rVV10 predicts that a neutral native chlorine interstitial in monoclinic LiZnCl3 (C2/m, monoclinic) (30-atom supercell, referenced to the pure elements) has a ΔEf of 0.85 eV.
r²SCAN+rVV10 gives Ag2GeSSe2 (Cmc21) a mean atomic volume of 23.9 A^3/atom.
LDA predicts that nitrogen on the sulfur site in rhombohedral Zr2PS2 (R-3m, rhombohedral) (1 of 14 replaced) (remark: doubtful: it includes the strain energy of another functional's geometry) has a substitution energy of 0.74 eV.
HSE06 predicts that tetragonal Ba5Bi2OTe (P4/mmm, tetragonal) has a theoretical largest eigenvalue gap in the neighborhood of the Fermi level of 0.998 eV and a theoretical gap between the highest occupied and lowest unoccupied levels of 0.998 eV.
HSE06 predicts that strontium on the magnesium site in geikielite (magnesium titanate) (R-3, rhombohedral) (1 of 14 replaced) has a theoretical largest eigenvalue gap in the neighborhood of the Fermi level of 5.258 eV and a theoretical gap between the highest occupied and lowest unoccupied levels of 5.258 eV. Measurements on undoped MgTiO3 (R-3) find a band gap of 3.7 eV (298 K).
HSE06 gives monoclinic CrRu5(010) surface (Cm, monoclinic) (5.3 Å thick) a DOS within ~0.2 eV of EF of 0.891 states/eV per atom.
r²SCAN+rVV10 predicts that rhombohedral Y2Ni2Se(11-20) surface (R-3m, rhombohedral) (7.8 Å thick) has a WF of 3.55 eV.
LDA predicts that the (110) surface of Ba2V2O7 (C2/m) (18.5 Å film) has an EA of 2.58 eV.